DFT results

DFT-r2SCAN gives a Ga atom (bonded to 4 O; 3.27 Å from the defect) at an O vacancy holding one H (charge +1; as H on metal; the missing O was bonded to 2 Ga and 1 Zn; nearest metals Ga at 1.8 Å, Ga at 2.0 Å, Zn at 2.7 Å, Zn at 2.9 Å and Zn at 3.2 Å) in a-InGaZnO4 (cooling rate 3 K/ps) (remark: such values missed their lab check; a learned potential made the glass) a C_Q(⁷¹Ga) of 14.7 MHz and an asymmetry parameter of the nuclear quadrupole interaction of 0.87.